{"formula": "Sr2SnS3", "sg": "C2/c", "case": "(001) face, film 15.9 angstroms in thickness", "xc": "HSEsol", "remark": "doubtful: it includes the strain energy of another functional's geometry", "surface energy [J/m2]": 0.44}
{"formula": "Mn2ZrWO8", "sg": "Cmmm", "case": "(010) face, film 7.0 angstroms in thickness", "xc": "DFT-PBEsol", "remark": "not the ground state", "surface energy [J/m2]": 0.23}